Simulation summary

compound	symmetry	case	theory	mean electron effective mass [electron masses]
Sr3V2O8	#166	-1.5% biaxial strain in the (0001) plane	r²SCAN-L	2.21
Cs3RbSe2	#72	-	r2SCAN	0.34
K4ThSe4	#12	-	LDA	0.41
C6H17AsN2O5	P-1	-	r2SCAN	0.86
Sr2BiTaO6	#225	-	r2SCAN	0.63
1T-PtS2	#164	+2% biaxial strain in the (10-10) plane	HSE06+D3	0.33
SO2	#41	at 6 GPa	r2SCAN	1.64
LaSn2TaO6	Fm-3m	-	PBEsol	0.26